LuScNb$_2$Si$_2$ (P4mm, no. 99); rSCAN; near-Fermi-level density of states (DOS, window half-width ≈ 0.4 eV) 0.717 states/eV per atom
6H-BaRuO$_3$, Sn$_{Ru}$ (site 2 of 2), 1 out of 6; HSE06; energy of substitution -1.19 eV
CrZrTaC$_3$(010) surface (Imm2, no. 44), 4.5 Å thick layer; r2SCAN; mean distance to the closest neighbouring atom 2.115 angstrom; film thickness measured between the outermost atomic centers 2.482 angstrom; closest atom–atom distance 2.024 angstrom
Zn6SSe5 (Pmm2), Fe substituting for Zn (site 3 of 4), 1 in 24; r2SCAN; a 3.970 angstrom; b-axis lattice constant 11.92 angstrom; c 5.626 angstrom; avg. dopant–NN distance (4 neighbors) 2.449 angstrom; relative change in volume per atom 0.061 %